First-principles data

Q: What does r²SCAN give for Hf3FeN [Cmcm, No. 63]?
A: The hafnium 5d density of states at the Fermi energy per eV per hafnium atom is 0.57, the iron 3d density of states at the Fermi energy per eV per iron atom is 0.65 and the nitrogen 2p density of states at the Fermi energy per eV per nitrogen atom is 0.053.

Task: estimate the r²SCAN result for KMg3In2 [Immm, No. 71].
Answer: indium 5s density of states at the Fermi energy per eV per indium atom 0.051 and indium 5p density of states at the Fermi energy per eV per indium atom 1.35

Task: estimate the r²SCAN result for Hf2Au3 [P4/nmm, No. 129].
Answer: hafnium 5d density of states at the Fermi energy per eV per hafnium atom 0.49 and gold 5d density of states at the Fermi energy per eV per gold atom 0.046

Q: What does r²SCAN give for CeRh6Si4 [P-6m2, No. 187]?
A: The cerium 5d density of states at the Fermi energy per eV per cerium atom is 0.24, the cerium 4f density of states at the Fermi energy per eV per cerium atom is 1.31, the rhodium 4d density of states at the Fermi energy per eV per rhodium atom is 0.29 and the silicon 3p density of states at the Fermi energy per eV per silicon atom is 0.12.

Task: estimate the r²SCAN result for SrAg3Ga9 [C2/m, No. 12].
Answer: strontium 4d density of states at the Fermi energy per eV per strontium atom 0.29, silver 4d density of states at the Fermi energy per eV per silver atom 0.065, gallium 4s density of states at the Fermi energy per eV per gallium atom 0.12 and gallium 4p density of states at the Fermi energy per eV per gallium atom 0.24

Q: What does r²SCAN give for Ca2Cu3 [Cmce]?
A: The calcium 3d density of states at the Fermi energy per eV per calcium atom is 0.48 and the copper 3d density of states at the Fermi energy per eV per copper atom is 0.081.

Task: estimate the r2SCAN+rVV10 result for Ba4As3 [I-43d, No. 220].
Answer: barium 5d density of states at the Fermi energy per eV per barium atom 0.34, arsenic 4s density of states at the Fermi energy per eV per arsenic atom 0.009 and arsenic 4p density of states at the Fermi energy per eV per arsenic atom 2.12

Q: What does r²SCAN give for VNi6Ga [P4/mmm, No. 123]?
A: The vanadium 3d density of states at the Fermi energy per eV per vanadium atom is 0.17, the nickel 3d density of states at the Fermi energy per eV per nickel atom is 0.18, the gallium 4s density of states at the Fermi energy per eV per gallium atom is 0.012 and the gallium 4p density of states at the Fermi energy per eV per gallium atom is 0.13.

Q: What does r2SCAN+rVV10 give for CuAuIn2Se4 [I-42m]?
A: The copper 3d density of states at the Fermi energy per eV per copper atom is 0.015, the gold 5d density of states at the Fermi energy per eV per gold atom is 0.008, the indium 5s density of states at the Fermi energy per eV per indium atom is 0.00, the indium 5p density of states at the Fermi energy per eV per indium atom is 0.00 and the selenium 4p density of states at the Fermi energy per eV per selenium atom is 0.008.

Q: What does r²SCAN give for Ca2PdAu [P4/mmm, No. 123]?
A: The calcium 3d density of states at the Fermi energy per eV per calcium atom is 0.42, the palladium 4d density of states at the Fermi energy per eV per palladium atom is 0.074 and the gold 5d density of states at the Fermi energy per eV per gold atom is 0.037.

Q: What does r²SCAN give for Ba2Pd3CuGe4 [P-4m2]?
A: The barium 5d density of states at the Fermi energy per eV per barium atom is 0.54, the palladium 4d density of states at the Fermi energy per eV per palladium atom is 0.29, the copper 3d density of states at the Fermi energy per eV per copper atom is 0.18, the germanium 4s density of states at the Fermi energy per eV per germanium atom is 0.043 and the germanium 4p density of states at the Fermi energy per eV per germanium atom is 0.67.

Task: estimate the r²SCAN result for SrPdCu2 [Pmmn, No. 59].
Answer: strontium 4d density of states at the Fermi energy per eV per strontium atom 0.33, palladium 4d density of states at the Fermi energy per eV per palladium atom 0.16 and copper 3d density of states at the Fermi energy per eV per copper atom 0.078

Task: estimate the r²SCAN result for Mg6Zn2Sn [Immm, No. 71].
Answer: zinc 3d density of states at the Fermi energy per eV per zinc atom 0.005, tin 5s density of states at the Fermi energy per eV per tin atom 0.057 and tin 5p density of states at the Fermi energy per eV per tin atom 0.37

Q: What does r²SCAN give for Yb2Sn [P63/mmc]?
A: The ytterbium 5d density of states at the Fermi energy per eV per ytterbium atom is 0.085, the ytterbium 4f density of states at the Fermi energy per eV per ytterbium atom is 0.96, the tin 5s density of states at the Fermi energy per eV per tin atom is 0.002 and the tin 5p density of states at the Fermi energy per eV per tin atom is 0.087.

Q: What does r²SCAN give for Sc2GaSi [Amm2, No. 38]?
A: The scandium 3d density of states at the Fermi energy per eV per scandium atom is 0.93, the gallium 4s density of states at the Fermi energy per eV per gallium atom is 0.010, the gallium 4p density of states at the Fermi energy per eV per gallium atom is 0.27 and the silicon 3p density of states at the Fermi energy per eV per silicon atom is 0.16.

Task: estimate the r²SCAN result for Ca2Ir2P [C2/c, No. 15].
Answer: calcium 3d density of states at the Fermi energy per eV per calcium atom 0.12, iridium 5d density of states at the Fermi energy per eV per iridium atom 0.36 and phosphorus 3p density of states at the Fermi energy per eV per phosphorus atom 0.23

Task: estimate the r²SCAN result for CaGa6 [P4/mmm, No. 123].
Answer: calcium 3d density of states at the Fermi energy per eV per calcium atom 0.44, gallium 4s density of states at the Fermi energy per eV per gallium atom 0.036 and gallium 4p density of states at the Fermi energy per eV per gallium atom 0.20

Task: estimate the r²SCAN result for La2CoCuGa [P21/m].
Answer: lanthanum 5d density of states at the Fermi energy per eV per lanthanum atom 0.93, lanthanum 4f density of states at the Fermi energy per eV per lanthanum atom 0.095, cobalt 3d density of states at the Fermi energy per eV per cobalt atom 0.59, copper 3d density of states at the Fermi energy per eV per copper atom 0.12, gallium 4s density of states at the Fermi energy per eV per gallium atom 0.032 and gallium 4p density of states at the Fermi energy per eV per gallium atom 0.78

Task: estimate the r²SCAN result for Cu3Zn2Al [Cmmm].
Answer: copper 3d density of states at the Fermi energy per eV per copper atom 0.056, zinc 3d density of states at the Fermi energy per eV per zinc atom 0.006 and aluminum 3p density of states at the Fermi energy per eV per aluminum atom 0.28

Q: What does r²SCAN give for Ta3AlC [Cmcm, No. 63]?
A: The tantalum 5d density of states at the Fermi energy per eV per tantalum atom is 0.48, the aluminum 3p density of states at the Fermi energy per eV per aluminum atom is 0.11 and the carbon 2p density of states at the Fermi energy per eV per carbon atom is 0.064.

Q: What does r²SCAN give for CuMnVS4 [Imma]?
A: The copper 3d density of states at the Fermi energy per eV per copper atom is 0.21, the manganese 3d density of states at the Fermi energy per eV per manganese atom is 0.22, the vanadium 3d density of states at the Fermi energy per eV per vanadium atom is 0.73 and the sulfur 3p density of states at the Fermi energy per eV per sulfur atom is 0.24.

Task: estimate the r²SCAN result for CrPt9In2 [P4/mmm, No. 123].
Answer: chromium 3d density of states at the Fermi energy per eV per chromium atom 2.60, platinum 5d density of states at the Fermi energy per eV per platinum atom 0.95, indium 5s density of states at the Fermi energy per eV per indium atom 0.088 and indium 5p density of states at the Fermi energy per eV per indium atom 0.095

Task: estimate the r²SCAN result for Y2Cu4ZnSi3 [P-4m2].
Answer: yttrium 4d density of states at the Fermi energy per eV per yttrium atom 0.57, copper 3d density of states at the Fermi energy per eV per copper atom 0.10, zinc 3d density of states at the Fermi energy per eV per zinc atom 0.010 and silicon 3p density of states at the Fermi energy per eV per silicon atom 0.29

Task: estimate the r2SCAN+rVV10 result for CaSb2P [P4mm, No. 99].
Answer: calcium 3d density of states at the Fermi energy per eV per calcium atom 0.073, antimony 5s density of states at the Fermi energy per eV per antimony atom 0.047, antimony 5p density of states at the Fermi energy per eV per antimony atom 0.32 and phosphorus 3p density of states at the Fermi energy per eV per phosphorus atom 0.49